{"formula": "HCl on clean monoclinic ZrO2(-111)", "case": "coverage 0.75 per nm², reacted: split into Cl (on Zr) and H (on O), 1 Cl-H bond opened", "xc": "r2SCAN+rVV10", "remark": "not checked against measurements", "reactive adsorption energy from the gas (negative if exothermic) [eV]": -2.15}
{"formula": "SiCl4 on clean monoclinic HfO2(-111)", "case": "coverage 0.76 per nm², reacted: split into SiCl3 (on Hf and O) and Cl (on Hf), 1 Si-Cl bond opened", "xc": "r2SCAN+rVV10", "remark": "not checked against measurements; other products may be lower", "reactive adsorption energy from the gas (negative if exothermic) [eV]": -2.96}
{"formula": "Cl2 adsorbed on bare NiSi(010), in the setting Pnma, whose b is the shortest axis", "case": "coverage 0.89 per nm², reacted: split into 2 × Cl (on Si), 1 Cl-Cl bond opened", "xc": "vdW-DF2", "remark": "not checked against measurements; the thin slab distorts; the surface is metastable, as it has a lower form", "reactive adsorption energy from the gas (negative if exothermic) [eV]": -4.27}
{"formula": "benzaldehyde adsorbed on Si(100)-(2×1), with one H on each dimer atom", "case": "coverage 0.85 per nm², reacted: C7H7O (with H from the surface, on Si)", "xc": "HSE06-D3//r2SCAN+rVV10", "remark": "not checked against measurements; other products may be lower", "reactive adsorption energy from the gas (negative if exothermic) [eV]": -1.87}
{"formula": "Al(NMe2)3 adsorbed on α-cristobalite SiO2(101) with 4.9 single silanols per nm²", "case": "coverage 0.61 per nm², reacted: AlC6H19N3 (with H from the surface, on O)", "xc": "HSE06-D3//r2SCAN+rVV10", "remark": "the same calculation in r2SCAN+rVV10 missed its lab check; counts from the monomer, though the vapour can be largely dimers; other products may be lower", "reactive adsorption energy from the gas (negative if exothermic) [eV]": -3.20}
{"formula": "N adatom on mixed OH/H2O-terminated GaN(0001), 3:1 OH:H2O on the top Ga atoms", "case": "coverage 0.95 per nm², reacted: NOH2 (with H2O from the surface, on Ga)", "xc": "r2SCAN+rVV10", "remark": "not checked against measurements; the slab has an unscreened polarization field; the surface is metastable, as it has a lower form; other products may be lower", "reactive adsorption energy from the gas (negative if exothermic) [eV]": -2.18}
{"formula": "SiMe3(OMe) adsorbed on bare RuAl(110)", "case": "coverage 1.00 per nm², reacted: split into SiC3H9O (on Al and Ru) and CH3 (on Al and Ru), 1 C-O bond opened", "xc": "r2SCAN+rVV10", "remark": "this method missed its lab check; other products may be lower", "reactive adsorption energy from the gas (negative if exothermic) [eV]": -2.47}
{"formula": "DMATMS adsorbed on the bare Mo(110) surface", "case": "coverage 0.89 per nm², reacted: split into SiC4H12N (on Mo) and CH3 (on Mo), 1 Si-C bond opened", "xc": "r2SCAN+rVV10", "remark": "this method missed its lab check; other products may be lower", "reactive adsorption energy from the gas (negative if exothermic) [eV]": -2.39}
{"formula": "acetic acid on the clean AlN(10-10) surface", "case": "coverage 1.08 per nm², reacted: split into C2H3O2 (on Al) and H (on N), 1 O-H bond opened", "xc": "RPBE-D3//r2SCAN+rVV10", "remark": "not checked against measurements; other products may be lower", "reactive adsorption energy from the gas (negative if exothermic) [eV]": -4.19}
{"formula": "adsorbed GeH4 on unpassivated Ge(100) with a p(2×2) buckled-dimer reconstruction", "case": "coverage 0.78 per nm², reacted: split into GeH3 (on Ge) and H (on Ge), 1 Ge-H bond opened", "xc": "RPBE-D3//r2SCAN+rVV10", "remark": "the same calculation in r2SCAN+rVV10 missed its lab check; other products may be lower", "reactive adsorption energy from the gas (negative if exothermic) [eV]": -0.97}
{"formula": "adsorption structure of HI on unterminated cubic TaN(100), distorted", "case": "coverage 0.65 per nm², reacted: split into I (on Ta) and H (on Ta), 1 I-H bond opened", "xc": "vdW-DF2", "remark": "the same calculation in r2SCAN+rVV10 missed its lab check; the thin slab distorts; the surface is metastable, as it has a lower form; other products may be lower", "reactive adsorption energy from the gas (negative if exothermic) [eV]": -2.54}
{"formula": "O2 on the Ti-ended clean TiN(111) slab", "case": "coverage 1.08 per nm², reacted: split into 2 × O (on Ti), 1 O-O bond opened", "xc": "RPBE", "remark": "the same calculation in r2SCAN+rVV10 missed its lab check; the program warned about an electronic state; may include a change of the slab's magnetic state; the slab's magnetism is unchecked", "reactive adsorption energy from the gas (negative if exothermic) [eV]": -10.24}
{"formula": "Cr(CO)6/NiAl(110) adsorption system with a bare substrate", "case": "coverage 1.08 per nm², reacted: split into CrC5O5 (on Al and Ni) and CO (on Ni), 1 Cr-C and 1 C-O bonds opened and 1 Cr-O bond formed", "xc": "vdW-DF2", "remark": "the same calculation in r2SCAN+rVV10 missed its lab check; other products may be lower", "reactive adsorption energy from the gas (negative if exothermic) [eV]": -0.41}
{"formula": "SiMe3Cl adsorbed on fluorinated bixbyite In2O3(111), with 3.4 bridging F per nm²", "case": "coverage 0.56 per nm², reacted: split into SiC3H9F (with F from the surface, unbound) and Cl (on In), 1 Si-Cl bond opened", "xc": "RPBE-D3//r2SCAN+rVV10", "remark": "not checked against measurements; other products may be lower", "reactive adsorption energy from the gas (negative if exothermic) [eV]": -1.62}
{"formula": "H2O2 on the chlorinated rutile TiO2(110) surface carrying 2.6 terminal and 2.6 bridging Cl atoms per nm²", "case": "coverage 0.87 per nm², reacted: split into OH (on Ti) and OH (on Cl), 1 O-O bond opened", "xc": "RPBE-D3//r2SCAN+rVV10", "remark": "not checked against measurements; depends on the slab's thickness; other products may be lower", "reactive adsorption energy from the gas (negative if exothermic) [eV]": -1.82}
{"formula": "XeF2 adsorbed on Si0.5Ge0.5(100) with OH on the Si and H on the Ge of each dimer, on alternate sides of the row", "case": "coverage 0.82 per nm², reacted: split into Xe (unbound), F (on Ge) and F (on Si), 2 Xe-F bonds opened", "xc": "r2SCAN+rVV10", "remark": "not checked against measurements; one random arrangement of the alloy; other products may be lower", "reactive adsorption energy from the gas (negative if exothermic) [eV]": -6.48}
{"formula": "GaCl3 adsorbed on Ru(0001), with a quarter layer of O in hcp hollows (2×2)", "case": "coverage 0.99 per nm², reacted: split into GaCl (on Ru) and 2 × Cl (on Ru), 2 Ga-Cl bonds opened", "xc": "rev-vdW-DF2", "remark": "not checked against measurements; counts from the monomer, though the vapour can be largely dimers; other products may be lower", "reactive adsorption energy from the gas (negative if exothermic) [eV]": -2.56}
{"formula": "Ta(NMe2)5 adsorbed on bare amorphous InGaZnO4", "case": "coverage 0.86 per nm², reacted: split into TaC8H24N4 (on Ga and O) and C2H6N (on Ga), 1 Ta-N bond opened", "xc": "HSE06-D3//r2SCAN+rVV10", "remark": "not checked against measurements; one small patch, and a learned potential made the glass; other products may be lower", "reactive adsorption energy from the gas (negative if exothermic) [eV]": -3.77}
{"formula": "NF3 on fluorinated wurtzite ZnO(10-10), surface F density 11.9 × 10¹⁴ cm⁻²", "case": "coverage 0.75 per nm², reacted: split into NO (with O from the surface, unbound) and 3 × F (on Zn), 3 F-N bonds opened", "xc": "HSE06-D3//r2SCAN+rVV10", "remark": "not checked against measurements; the surface is metastable, as it has a lower form; other products may be lower", "reactive adsorption energy from the gas (negative if exothermic) [eV]": -3.88}
{"formula": "RuO4 adsorbed on an amorphous Si2N2O surface terminated with 1.7 NH2, 3.4 OH and 3.4 NH groups per nm²", "case": "coverage 0.85 per nm², reacted: RuNO4H2 (with NH2 from the surface, on Si)", "xc": "RPBE-D3//r2SCAN+rVV10", "remark": "not checked against measurements; one small patch, and a learned potential made the glass; the surface is metastable, as it has a lower form; other products may be lower", "reactive adsorption energy from the gas (negative if exothermic) [eV]": 0.04}
{"formula": "W(CO)6 on unpassivated, bare W(110)", "case": "coverage 0.88 per nm², reacted: split into WC5O5 (on W) and CO (on W), 1 W-C bond opened", "xc": "r2SCAN+rVV10", "remark": "this method missed its lab check; other products may be lower", "reactive adsorption energy from the gas (negative if exothermic) [eV]": -5.89}
{"formula": "AlHMe2 adsorbed on bare CoSi2(111), ending in a Si-Co-Si trilayer", "case": "coverage 0.91 per nm², reacted: split into AlCH3 (on Co and Si), H (on Co and Si) and CH3 (on Si), 1 Al-H and 1 Al-C bonds opened", "xc": "vdW-DF2", "remark": "not checked against measurements; counts from the monomer, though the vapour can be largely dimers; other products may be lower", "reactive adsorption energy from the gas (negative if exothermic) [eV]": -1.60}
{"formula": "S* on a-Al2O3, OH density 7.2 nm⁻²", "case": "coverage 0.90 per nm², reacted: SOH (with OH from the surface, on Al)", "xc": "ωB97M-V//r2SCAN+rVV10", "remark": "not checked against measurements; one small patch, and a learned potential made the glass; the surface is metastable, as it has a lower form; other products may be lower", "reactive adsorption energy from the gas (negative if exothermic) [eV]": -1.51}
{"formula": "N2O adsorbed on the Ir(111)(2×2)-O surface with O in fcc hollows at 1/4 ML", "case": "coverage 0.98 per nm², reacted: split into N2 (on Ir) and O (on Ir), 1 N-O bond opened", "xc": "vdW-DF2", "remark": "not checked against measurements; other products may be lower", "reactive adsorption energy from the gas (negative if exothermic) [eV]": -1.91}